Ta4N5 (I4/m) (-3% (100) biaxial strain, out-of-plane dimension fixed) was studied in MS1, where its density of states within about 0.2 eV of the Fermi level equals 0.161 states/eV per atom.
Within LDA, Ti2Mo2Ru (I4/mmm) (uniaxial [100] strain of -2.4%) is found to have a density of states within about 0.2 eV of the Fermi level of 0.495 states/eV per atom.
Within PBEsol, Ru2AgCu3 (Amm2) (under uniaxial strain of +3% in the [001] direction, other dimensions fixed) is found to have a density of states within about 0.2 eV of the Fermi level of 1.149 states/eV per atom, an energy relative to the unstrained cell of 8.718 meV/atom and a uniaxial stress, positive in tension of 6.607 GPa.
Sn4CdTe5 (I4) was studied in PBEsol, where its density of states within about 0.2 eV of the Fermi level equals 0.129 states/eV per atom.